Computed values

Crystal	Symmetry	System	Theory	Remark	Result
FePtNiCu	I-4m2	-	DFT (PBEsol)	-	formation energy -0.13 eV/atom
tetragonal HfGeO4	I4_1/a	-	PBEsol0	-	onset of strong absorption (10 per μm) 7.245 eV; reflectance at 589 nm 10.30 %; refractive index at 589 nm 1.945; extinction coefficient at 589 nm 0.000; refractive index at 193 nm 2.262; extinction coefficient at 193 nm 0.000
tetragonal Pd2NiPtSi2	P-4m2	1 + 1 superlattice	WC	-	density of states within about 0.4 eV of the Fermi level 0.207 states/eV per atom
monoclinic Pt3PdCoNiGe6	Pm	-	r2SCAN meta-GGA	-	volume 14.9 Å³/atom
rhombohedral Lu4Sb2BiAs	R-3m	2 + 2 superlattice	r2SCAN meta-GGA	-	density 9.417 g/cm³; mean distance to the nearest neighbour 2.973 Å; lattice constant a 4.230 Å; lattice constant c 83.78 Å; mean distance from Bi to its 6 nearest neighbours 3.072 Å; mean distance from As to its 6 nearest neighbours 2.896 Å
Ru2P2SeS	Pc	2 + 2 superlattice	DFT (PBEsol)	-	electron effective mass 1.25 m_e
orthorhombic Sr2InSi	Amm2	-	DFT (PBEsol)	-	volume 31.0 Å³/atom
tetragonal Nb6CoRh	P-4m2	2 + 2 superlattice	r2SCAN-L	-	density of states within about 0.4 eV of the Fermi level 0.952 states/eV per atom
monoclinic CsGdSeS	P2/m	1 + 1 superlattice	DFT (PBEsol)	-	magnetic moment 1.75 μB/atom
monoclinic KNaIn2As2	P2_1/m	2 + 2 superlattice	SevenNet-0 (machine-learned potential)	-	bulk modulus 20 GPa
monoclinic Ta4Pt4SiGe3	Pm	-	DFT (PBEsol)	-	volume 15.5 Å³/atom
cubic ScAgCuGa	F-43m	-	HSE12	-	volume 16.3 Å³/atom
cubic FeCo2Zn	Fm-3m	-	r2SCAN meta-GGA	-	magnetic moment 1.38 μB/atom
monoclinic ZrSnPt2S2Se6	Pm	1 + 1 superlattice	optB88-vdW	-	electron effective mass 0.53 m_e
orthorhombic CaCoAuSiGe	Imm2	3 + 3 superlattice	r2SCAN meta-GGA	doubtful	volume 17.7 Å³/atom
chalcopyrite MgSiAs2	-	-	HSE06 hybrid DFT	-	hole mass (harmonic mean over directions) 0.257 m_e